Calculated properties

Task: estimate the LAK on r2SCAN geometries result for an O atom (bonded to 2 Ga and 1 Zn; 3.53 Å from the defect) at interstitial H (charge -1; as a hydroxyl; nearest metals Ga at 2.4 Å, Zn at 2.5 Å, Zn at 2.5 Å, In at 2.6 Å and In at 3.1 Å) in low-density amorphous InGaZnO₄ (5.24 g/cm³) (remark: such values missed their lab check; a learned potential made the glass; metals trap two of the electrons, and in HSE06 such forms are almost never as stable as charge +1; includes a lasting rearrangement of the glass).
Answer: ¹⁷O quadrupolar coupling constant C_Q 4.29 MHz